compound; space group; system; theory; remark; result; experiment
layered hexagonal (held flat) ZnO with Mg on 66.7% of the cation sites; -; clamped to the wurtzite phase's (0001) plane at -1% biaxial strain, one quasi-random Mg32Zn16O48 cell; r2SCAN+rVV10; -; "effective coordination number of Mg 3.8; average bond length lav of Mg 1.901 angstrom; effective coordination number of Zn 3.4; average bond length lav of Zn 1.883 angstrom; effective coordination number of O 3.6; average bond length lav of O 1.895 angstrom"; -
shorted KNbO₃-based FeCAP (P4mm phase, (001) orientation) with Au(001) electrodes; -; 17 cation planes thick, ending in NbO2, fcc Au strained to fit the film, abrupt single-domain model; RPBE on r2SCAN+rVV10 geometries; "the same calculation in r2SCAN+rVV10 missed its lab check; sensitive to the k-mesh; carriers spilled into the film in r2SCAN+rVV10, so barriers and fields reflect a pinned band edge, not the interface; includes any change in the interface's bonding"; change in electron barrier height on polarisation reversal (pointing away from the electrode minus towards it) 0.03 eV; -
the 180° domain wall on (21-30) in wurtzite GaP; -; an IDB* with a kink every 2½ cells, whose step moves those kinks; r2SCAN+rVV10; this method missed its lab check; interfacial expansion normal to the DW 9 pm; -
layered hexagonal phase of GaN containing zinc at 4.17% and zirconium at 4.17% of the cation sites, constrained to stay flat; -; fully relaxed Ga₄₄Zn₂Zr₂N₄₈ supercell, one special quasi-random structure; LDA; not checked against measurements; "a lattice parameter 3.299 angstrom; c-axis length 4.675 angstrom"; -
bare Mo(110); -; "reaction Ta(NMe2)5 → TaC8H23N4* + C2H6N* + H* (in which further bonds part too; Ta(NMe2)5 = pentakis(dimethylamido)tantalum), 1.12 nm² cell"; r2SCAN+rVV10; other bonds change too; "dTS(C–H) of the bond cleaved in the reaction 1.51 angstrom; lower bound on the imaginary frequency along the reaction coordinate at the transition state 975 cm^-1; zero-point vibrational energy (ZPVE) correction to the transition-state energy vs separated reactants -0.30 eV"; -
bare Pt(111); -; acetylacetone (enol) adsorbed, 1.07 nm² cell, gas at 10 Pa; transition-state theory on r2SCAN+rVV10; its electronic state is in doubt; log10 of the fractional coverage of physisorbed or chemisorbed intact molecules in equilibrium with the gas at 250 °C, not counting reactions -0.8; -
zincblende ZnSe; F-43m; B_Se; G0W0 from r2SCAN + r2SCAN relaxation energies; "the host's gap may be too narrow; not converged with the cell's size; not checked against measurements"; (0/1+) defect level above the top of the valence band 0.93 eV; ZnSe (F-43m): defect level below the conduction band 25.6 meV (for B, donor)
free-standing (011) slab of monoclinic (P21/c) HfO₂ with 8 cation layers; -; double-sided H₂O adsorption, 3 per side per 37 Å² cell; r2SCAN on r2SCAN+rVV10 geometries; the same calculation in r2SCAN+rVV10 missed its lab check; "surface energy γ (mean of both faces, relative to the crystal and free H2O at 0 K) -0.2 J/m^2; E_ads per H₂O on the clean slab (negative if exothermic) -1.540 eV"; -